RPBE//rev-vdW-DF2 predicts that the step in which adsorbed CH2CC and adsorbed O react to give adsorbed CHCC and adsorbed OH on Ru(10-11) has an activation energy relative to the separately adsorbed reactants of 1.81 eV.
rev-vdW-DF2 gives the step in which adsorbed WO2Cl2 and adsorbed Al react to give adsorbed WO2Cl and adsorbed AlCl on W(110) (remark: this method missed its lab check; a pose with a barely broken bond is lower; the barrier may be too low, as DFT didn't follow the whole path) an activation energy relative to the separately adsorbed reactants of 0.21 eV.
r²SCAN+rVV10//rev-vdW-DF2 predicts that the Langmuir–Hinshelwood step SiF* + H* → HF* + Si* on Si-terminated Mo3Si(110) (remark: the same calculation in rev-vdW-DF2 missed its lab check) has an activation energy relative to the separately adsorbed reactants of 1.96 eV.
r²SCAN+rVV10//rev-vdW-DF2 predicts that the step in which adsorbed CHCHCHCO and adsorbed O react to give adsorbed CCHCHCO and adsorbed OH on Rh(111) (remark: the same calculation in rev-vdW-DF2 missed its lab check; the slab's lower magnetic state isn't used) has an activation energy relative to the separately adsorbed reactants of 1.36 eV.
rev-vdW-DF2 predicts that the reaction Al(N(CH3)2)* + H* → Al* + HN(CH3)2* on Al/Co-terminated CoAl(110) (remark: this method missed its lab check; the saddle is only one stage's, and another may be higher; DFT didn't follow the whole path) has an activation energy relative to the separately adsorbed reactants of 1.56 eV.
optB88-vdW//rev-vdW-DF2 predicts that the reaction Al(CH3)3Cl* + MoO2Cl* → Al(CH3)2Cl* + MoO2(CH3)Cl* on Mo(111) (remark: the same calculation in rev-vdW-DF2 missed its lab check; close to its periodic image, so may depend on the cell's size; the barrier may be far too high, as the path may not begin at the reactant's lowest pose; only an estimate, as no saddle converged; further bonds break past the saddle) has an activation energy relative to the separately adsorbed reactants of 0.81 eV.
optB88-vdW//rev-vdW-DF2 gives the reaction Ir(MeCp)(chd)* + H* → Ir(chd)* + MeCpH* on Ir(211) (MeCpH: 1-methylcyclopentadiene, chd: 1,3-cyclohexadiene) (remark: the same calculation in rev-vdW-DF2 missed its lab check; the saddle is only one stage's, and another may be higher; DFT didn't follow the whole path) an activation energy relative to the separately adsorbed reactants of 2.22 eV.
rev-vdW-DF2 gives the step in which adsorbed NH3 and adsorbed O react to give adsorbed NH2 and adsorbed OH on Ni(111) (remark: this method missed its lab check; a lower minimum lies just before the saddle) an activation energy relative to the separately adsorbed reactants of 1.02 eV.